Computed values

Crystal  Symmetry  System  Method  Result
GaN (gallium nitride)  -  Ca_Ga–As_N pair, charge +2, spin 1/2, about C1 symmetry, nucleus: Ga with 3 N at 1.90 to 1.94 Å and 1 As at 2.38 Å, 2.38 Å from the atom with the most spin  PBEsol on HSE06 geometries  ⁶⁹Ga nuclear quadrupole coupling eQV_zz/h 29.6 MHz; net unpaired spin inside the atomic Voronoi polyhedron 0.039 electrons
beta-gallium(III) oxide  C2/m  Ge_Ga–Be_Ga pair, charge +1, spin 1/2, on the Ga site with 4 O at a mean 1.84 Å and the Ga site with 4 O at a mean 1.84 Å, about C1 symmetry, nucleus: Ga with 6 O at 1.91 to 2.12 Å, 2.12 Å from the atom with the most spin  HSE06  ⁶⁹Ga nuclear quadrupole coupling eQV_zz/h 23.6 MHz; ηQ 0.19; net unpaired spin inside the atomic Voronoi polyhedron -0.006 electrons; integrated s spin density inside the atomic PAW sphere -0.003 electrons; local p-channel spin population (PAW-sphere projection) -0.005 electrons; d contribution to the site's PAW-sphere spin magnetisation -0.001 electrons